ZrO2 in the antipolar Pbca structure with a cation-site Ce doping level of 37.5%, stress-free, one quasi-random Zr20Ce12O64 cell; r²SCAN (remark: the antipolar phase is strongly distorted); shortest edge of the pseudocubic cell 5.244 Å; middle edge of the pseudocubic cell 5.250 Å; longest edge of the pseudocubic cell 5.347 Å
ZrSiO4 (zirconium(IV) silicate) (I4_1/amd), vacancy on the Si sublattice (V_Si), in its lowest form at each charge; DD-r²SCAN (remark: not checked against measurements); lowest principal value of the elastic dipole (positive if it expands the crystal) (charge -4, Fermi level at the valence band top) 18.4 eV; middle principal value of the elastic dipole (positive if it expands the crystal) (charge -4, Fermi level at the valence band top) 18.4 eV; highest principal value of the elastic dipole (positive if it expands the crystal) (charge -4, Fermi level at the valence band top) 31.5 eV
Si(111), with one H on each top Si atom, O atom (in C2H5O2; bonded to C, and to Si of the surface) of reacted acetic acid (turned into C2H5O2 (with H from the slab, on Si)), coverage 0.87 per nm²; r²SCAN+rVV10 (remark: other products may be lower); bond length O-C 1.42 Å; bond length O-Si (to the surface) 1.67 Å; height above the adsorbate-free surface's top heavy atom 1.7 Å
interstitial H near the Si3N4/Si(001) interface, 1.6 Å into the Si from interface 2, bonded to 2 Si at charge +1, bonded to 1 Si at charge -1; HSE (remark: one site in one model; a metastable level; this method missed its lab check); transition level above valence band of Si (0/-1) 0.95 eV; transition level below conduction band of Si (0/-1) 0.17 eV; transition level above valence band of amorphous Si3N4 (0/-1) 2.38 eV; transition level below conduction band of amorphous Si3N4 (0/-1) 2.07 eV
wurtzite AlN with Zn on 16.7% of the cation sites and Si on 16.7% of the cation sites, (0001) film at 0% biaxial strain, one quasi-random Al32Zn8Si8N48 cell; DFT-LDA (remark: the same calculation in r2SCAN+rVV10 missed its lab check); optical permittivity perpendicular to c 4.76; optical permittivity along c 4.98
low-density a-InGaZnO4 (ρ = 5.53 g/cm³), O atom (bonded to 1 In, 1 Ga and 2 Zn; 3.81 Å from the defect) at interstitial H (charge -1; as a hydroxyl; nearest metals Zn at 2.4 Å, Zn at 2.5 Å, Zn at 2.7 Å, In at 3.2 Å and Ga at 3.3 Å); r²SCAN (remark: not checked against measurements; a learned potential made the glass; it may ionize in a larger cell; metals trap two of the electrons, and in HSE06 such forms are almost never as stable as charge +1; includes a lasting rearrangement of the glass; without the cell's charged background, about 0.2 eV higher per unit of positive charge; with the core hole its sign may differ); initial-state O 1s binding-energy shift (relative to its element's mean in the defect-free film) -0.21 eV; initial-state O 1s binding-energy shift (relative to the same atom without the defect) -0.22 eV
the gas-phase reaction TeH(iPr) → Te + C3H8; PBE0-D3(BJ) (remark: not checked against measurements; spin-orbit coupling is treated only roughly); reaction enthalpy at 298 K 78.7 kJ/mol; reaction entropy at 298 K and 1 bar 108 J/(mol K)
incoming Cl atom adsorbed on Mo(110) with 5.3 C per nm² already on the surface, 1.12 nm² cell; rev-vdW-DF2 (remark: the surface itself rearranges; the layer has a lower arrangement that the search missed); shortest bond from adsorbate Cl to surface Mo 2.50 Å
amorphous Si3N4 with surface densities of 4.3 NH2 and 4.3 NH per nm², reaction Mo(CO)6 → Mo(CO)5* + CO at a full inhibitor layer of methanesulfonic acid (bound by MeSO3H + NH2* → CH3SO3* + NH3; 3.4 per nm²), less one molecule per cell,, 1.16 nm² cell, gas at 10 Pa; transition-state theory on HSE06-D3(BJ)//r²SCAN+rVV10 (remark: not checked against measurements; its edge-sharing tetrahedra may be unusually reactive; one patch of a glass that a learned potential made; the slab has a lower form; with estimated vibrations); log10 of the net rate per site in s⁻¹, ignoring competing reactions (150 °C) -10.6; log10 of the net rate per site in s⁻¹, ignoring competing reactions (250 °C) -8.7; log10 of the net rate per site in s⁻¹, ignoring competing reactions (350 °C) -7.4
amorphous In-Ga-Zn oxide (In:Ga:Zn = 4:2:3), Ga atom (bonded to 4 O; 2.51 Å from the defect) at interstitial H (charge -1; as a hydroxyl; nearest metals Zn at 2.3 Å, Ga at 2.5 Å, Zn at 2.6 Å, In at 2.8 Å and Zn at 2.9 Å); HSE06 on r²SCAN geometries (remark: such values missed their lab check; a learned potential made the glass; it may ionize in a larger cell; metals trap two of the electrons, and in HSE06 such forms are almost never as stable as charge +1; includes a lasting rearrangement of the glass); quadrupole coupling C_Q of ⁷¹Ga 18.6 MHz
Ir(111)-(2×2) with 0.25 ML of O in fcc sites, Cl atom (bonded to H, and to Ir of the surface; donating an H bond to O) of intact adsorbed HCl, coverage 0.98 per nm²; r²SCAN ΔSCF on r²SCAN+rVV10 geometries (remark: not checked against measurements; at best metastable, as a reacted form is lower); core-level Cl 2p3/2 binding-energy shift (relative to Cl bonded to H in gaseous HCl, after adding the adsorbate-free surface's work function) -1.50 eV; initial-state part of the Cl 2p3/2 shift (relative to Cl bonded to H in gaseous HCl, after adding the adsorbate-free surface's work function) 2.00 eV; final-state (screening) part of the Cl 2p3/2 shift (relative to Cl bonded to H in gaseous HCl, after adding the adsorbate-free surface's work function) -3.50 eV
the gas-phase dissociative electron attachment e⁻ + MnI(CO) → Mn(CO) + I⁻; ωB97M-V//ωB97X-D3(BJ) (remark: not checked against measurements; a ligand is only loosely held, with no true bond); thermochemical threshold energy at 0 K -0.32 eV
SnS-type SnSe monolayer, at -1% biaxial strain, relaxed from a polar start; HSE06 on r²SCAN+rVV10 geometries (remark: not checked against measurements); in-plane 2D polarization 290 pC/m; effective charge of a metal atom over its polar displacement 5.1 e
reaction Cu(dmap)* → Cu(CH3N(CH3)CH2C(CH3)O)* + H* on Al-terminated θ-CuAl2(001), dmap: 1-dimethylamino-2-propoxide; rev-vdW-DF2 (remark: the barrier may be too low, as DFT didn't follow the whole path); C-H distance in the transition state (breaking bond) 2.14 Å; magnitude of the transition state's imaginary frequency (rigid slab) 241 cm-1; net Bader charge on the adsorbate in the transition state -1.28 e; zero-point correction to the forward barrier -0.23 eV
electron-impact ion-pair formation of Zr⁺ and F⁻ from gas-phase ZrF; B2GP-PLYP-D3(BJ)//ωB97X-D3(BJ) (remark: not checked against measurements; a ground state's spin is unsure; spin-contaminated; an atom's spin-orbit lowering may be too small); thermochemical threshold energy at 0 K 9.47 eV
free-standing (110) slab of tetragonal (P42/nmc) HfO2 with 2 cation layers, indexed on a 3.6 × 3.6 × 5.2 Å cell, bare, held to its symmetry; one-shot HSE06 on r²SCAN+rVV10 orbitals and geometries (remark: not checked against measurements; keeps its phase only while its symmetry is held); surface energy (mean of both faces) 2.81 J/m2; energy relative to the bulk monoclinic (P21/c) phase 2438.0 meV per cation